BeHg3Te2S2 [Amm2, no. 38]; r2SCAN50; calculated band gap E_g: 2.81 eV